DFT results

type-a CuF3K / DFT (r2SCAN) / ΔHf: -2.39 eV per atom
CaFe2(P2O7)2 (P-1) / r2SCAN+U / phonon cut-off frequency ν_max: 1282 cm^-1 / zone-center wavenumber νLO of the highest longitudinal mode: 1280 cm^-1 / average phonon frequency: 501 cm^-1 / θD (from mean phonon frequency): 961 K / widest gap in the phonon density of states: 179 cm^-1 / zero-point energy: 93.2 meV atom⁻¹
D023 Al3Ti / DFT (r2SCAN) / intrinsic resistivity at 300 K: 11.0 μΩ·cm [lab value: Al3Ti (phase not stated): resistivity = 16.5 μΩ cm (fused sample)]
BaMg2Se3 (Immm), at 300 kelvin / r2SCAN+rVV10 / intragrain lattice thermal conductivity along a for a grain size of 100 nm: 1.9 W m-1 K-1 / lattice thermal conductivity along the b axis within a single 100 nm grain: 2.3 W m-1 K-1 / lattice thermal conductivity along the c axis within a single 100 nm grain: 1.1 W m-1 K-1
AlFO3Sr2 (P4/nmm) / DFT (r2SCAN) / rms vibrational amplitude of strontium in the c direction at 298 K: 0.069 Å / rms thermal displacement of Sr atoms normal to the c axis at 298 K: 0.072 Å / rms vibrational amplitude of aluminum in the c direction at 298 K: 0.067 Å / rms thermal displacement of Al atoms normal to the c axis at 298 K: 0.061 Å / rms vibrational amplitude of oxygen in the c direction at 298 K: 0.081 Å / rms thermal displacement of O atoms normal to the c axis at 298 K: 0.074 Å
AgLa5Pb3 (P6_3/mcm) / DFT (r2SCAN) / K: 49 GPa
F6GaLa (Fm-3m), conduction electrons / HSE06+SOC / Seebeck coefficient at 900 K and a carrier concentration of 1e+18 cm⁻³: -581 μV K⁻¹ / Seebeck coefficient at 900 K and a carrier concentration of 1e+19 cm⁻³: -384 μV K⁻¹ / Seebeck coefficient at 900 K and a carrier concentration of 1e+20 cm⁻³: -194 μV K⁻¹
AlN2Ti3 MAX phase / DFT (r2SCAN) / phonon cutoff energy: 76 meV